Simulation summary

Crystal  Case  Theory  Remark  C_Q(¹⁷O) [MHz]
amorphous InGaZnO4 (cooled at 270 K/ps)  O atom (bonded to 2 In and 1 Ga; 3.66 Å from the defect) at an O vacancy (charge +2; the missing O was bonded to 1 In, 1 Ga and 1 Zn; nearest metals Zn at 2.0 Å, In at 2.3 Å, Ga at 2.5 Å, Zn at 3.1 Å and In at 3.3 Å)  LAK on r²SCAN geometries  such values missed their lab check; a learned potential made the glass  5.34